When interstitial Cl in Ni (Fm-3m) (ferromagnetic, under 1 bar each of HCl and H2, if no compound forms) is calculated with RPBE (remark: not checked against measurements), the log10 of the equilibrium concentration of dissolved Cl in atoms per host atom at 100 °C is -81.2, the log10 of the equilibrium concentration of dissolved Cl in atoms per host atom at 400 °C is -47.4 and the log10 of the equilibrium concentration of dissolved Cl in atoms per host atom at 800 °C is -31.7. When the reaction MoCl5 → MoCl4* + Cl* at a full inhibitor layer of acetylacetone (enol) (bound by Hacac → C5H7O2* + ½ H2; 2.4 per nm²) on Pt(111) (clean surface) (1.67 nm² cell) is calculated with optB88-vdW//r²SCAN+rVV10 (remark: not checked against measurements; a surface atom is drawn up, over an unknown barrier; the inhibitors move aside, over an unknown barrier), the reaction energy to the adsorbed products, relative to the separated reactants is 0.44 eV. We ran RPBE//rev-vdW-DF2 on the reaction 2 Ru(C6H6)(chd)(g) + 3 SiH4(g) → Ru2Si3(s) + 4 C6H6(g) + 8 H2(g) (chd: 1,3-cyclohexadiene) (remark: this method missed its lab check, putting depositions too far uphill) and found that its ΔE_elec of reaction is -5.65 eV, its ΔrG at 200 °C, pi = 1 bar for every gas is -10.24 eV, its ΔrG at 300 °C, pi = 1 bar for every gas is -11.06 eV and its ΔrG at 400 °C, pi = 1 bar for every gas is -11.90 eV. When an Al atom (in C4H10AlO; bonded to O and C, and to Si of the surface) of the adsorbed product of the step Si-H* + AlMe2(OiPr) → Si-AlMe(OiPr)* + CH4 on Si(100)-(2×1), with one H on each dimer atom (coverage 0.85 per nm²) is calculated with PBEsol ΔSCF on r²SCAN+rVV10 geometries (remark: its lab check passed, but had no case like this; its calibration, in a metal, may not carry over; the product may have lower forms), the Al 2p3/2 core-level binding energy (CLBE, from the surface's pre-adsorption vacuum level, aligned to one measured peak) is 78.09 eV. We ran HISS + transition-state theory with r²SCAN prefactors on hydrogen interstitial defect in a-In-Zn-O, In/Zn = 1/5 (150-atom sample no. 5) (remark: a learned potential made the glass; the activation energy is too high, to judge by measurements) and found that its activation energy of the defect's diffusivity at charge +1, 100 to 400 °C is 1.32 eV and its log10 of the pre-exponential factor of the diffusion coefficient in cm²/s, q = +1, from 100 to 400 °C is -0.6. We ran CCSD(T)//ωB97X-D3(BJ) on gaseous PO (name: phosphorus monoxide) (remark: not checked against measurements) and found that its IP_vert is 8.39 eV, its adiabatic ionization energy is 8.35 eV, its electron affinity (vertical) is 0.94 eV, its adiabatic electron affinity (EA_a) is 1.06 eV and its vertical detachment energy of the anion is 1.12 eV. When a substrate-free Hf₀.₅Zr₀.₅O₂ film 8 cation layers thick, cut parallel to the (001) plane of the monoclinic P21/c crystal (Hf and Zr in alternate planes, with 2 H2O taken up on each face per 27 Å² cell) is calculated with r²SCAN+rVV10 (remark: not checked against measurements), the total energy referenced to the bulk monoclinic (P21/c) crystal and isolated H₂O molecules at T = 0 K is -9.0 meV per cation and the E(parent bulk) − E(monoclinic P21/c bulk) is 0.4 meV per cation. We ran transition-state theory on r²SCAN-D4//PBE0-D3(BJ) on the gas-phase reaction GeH3(NEt2) → GeH2 + HNEt2 (remark: not checked against measurements) and found that its log10 k_uni (s⁻¹) in the high-pressure limit at 200 °C is -8.2, its log10 k_uni (s⁻¹) in the high-pressure limit at 300 °C is -4.5 and its log10 k_uni (s⁻¹) in the high-pressure limit at 400 °C is -1.8. We ran PBE0-D3(BJ) on gaseous SiMe3(OMe) and found that its electric dipole moment is 1.01 D, its energy of the highest-lying occupied molecular orbital is -7.61 eV, its calculated E_gap (HOMO-LUMO) is 7.37 eV, its ZPE is 401.6 kJ mol⁻¹, its standard molar entropy at 298 K is 405 J/(mol K) and its ω of the strongest IR band (harmonic) is 860 cm⁻¹. When the etch step (*N)3SiF + HF(g) + H2O(g) → (*N)2SiF2 + *NH + H2O(g) (HF breaking the Si-N back bond, with H2O as the proton's relay) on non-crystalline Si₃N₄ with areal densities of 4.3 fluorine atoms/nm² and 4.3 NH groups/nm² (at the Si that starts bonded to F at 1.58, N at 1.73, N at 1.77 and N at 1.80 Å, whose 1.77 Å bond breaks, 1.16 nm² cell) is calculated with r²SCAN+rVV10 (remark: one patch of a glass that a learned potential made; one site of one small amorphous model; the surface is metastable, as it has a lower form), the Si-F distance at the transition state (a bond that the reaction forms) is 1.96 Å, the O-H distance at the transition state (a bond that the reaction forms) is 1.13 Å, the N-H distance at the transition state (a bond that the reaction forms) is 1.43 Å, the scissile F–H bond length in the transition structure is 1.23 Å, the scissile O–H bond length in the transition structure is 1.12 Å and the scissile Si–N bond length in the transition structure is 1.85 Å. We ran ωB97M-V with measured sublimation enthalpies on the reaction Ru(cymene)(tmm)(g) + 4 H2(g) → Ru(s) + 7 C2H4(g) (cymene: p-cymene, tmm: trimethylenemethane) (remark: this method missed its lab check) and found that its change in enthalpy on reaction, ΔH, at 298 K is 1.55 eV. When 4H-SiC:B (P63mc, [B] = 1.0×10²¹ cm⁻³, 2.08% of C sites) (periodic array of neutral dopants, site beside 4 Si (quasi-cubic), at the undoped r2SCAN lattice, site symmetry 3m, no spin-orbit coupling) is calculated with TASK on r²SCAN geometries (remark: the same calculation in HSE06 missed its lab check; another form is close in energy, and other methods may prefer it), the calculated Eg(doped) − Eg(undoped), taken between host-like band edges is -0.152 eV.